First-principles data

We ran PBEsol on a single Cr adatom at a close-packed step of Pt(100) (remark: the same calculation in r2SCAN+rVV10 missed its lab check on metal adatoms) and found that its atomic adsorption energy at the ascending step edge, relative to the free atom (negative if bound) is -4.956 eV. When a single Co adatom at a close-packed step of Au(100) is calculated with RPBE (remark: the same calculation in r2SCAN+rVV10 missed its lab check on metal adatoms), the atomic adsorption energy at the ascending step edge, relative to the free atom (negative if bound) is -2.998 eV.